Simulation summary

formula & space group & system & method & result \\
\hline
W2Mo2S3Se5 & P3m1 & +1.6% biaxial strain in the (0001) plane & PET-OMAD-S+D3(BJ) (machine-learned potential) & volume per atom 18 Å³/atom \\
CdHg$_3$Te$_4$ & P$\bar{4}$m2 & strained +4.5% in shear between [100] and [001] & PET-OMat-S (machine-learned potential) & minimum optical phonon frequency ω$_{min}$ at the Γ point (imaginary modes negative) 21.39 1/cm \\